Calculated properties

With HSE06 hybrid DFT, we obtain for Na migration in the +1 charge state along O-Si⁴⁺-O at the Si(001)/SiO2 interface under -1.5% strain (model B, around site 15, Si-O-Si angles 143° and 135°) a formation energy relative to the atom in crystalline Si and a host with the same charge of -3.37 eV, an energy change in the hop of -1.11 eV and a migration barrier of 0.0400 eV.

With HSE06 hybrid DFT, we obtain for B migration in the +1 charge state along the O–Si⁴⁺–O path at a thick, rough Si(001)/SiO2 interface (model C, around site 34, Si–O–Si angles 150° and 149°) a formation energy relative to the atom in crystalline Si and a host with the same charge of 2.35 eV, an energy change in the hop of -1.63 eV and a migration barrier of 1.77 eV.

With r2SCAN (VASP, on a learned potential's structure, mesh: 2), we obtain for H hopping along Si⁰-Si¹⁺-O at a thick Si(001)/SiO2 interface, model H (entry 29: Si-Si 2.36 Å, Si-O-Si 145°) with charge +1 a formation energy relative to the atom in crystalline Si and a host with the same charge of -1.18 eV.

With HSE06 (VASP, on relaxed structures), we obtain for Li hopping along O-Si⁴⁺-O at a Si(001)/SiO2 interface, model B (around 21: Si-O-Si 150° and 141°) at -1.5% strain with charge +1 a formation energy relative to the atom in crystalline Si and a host with the same charge of -1.95 eV.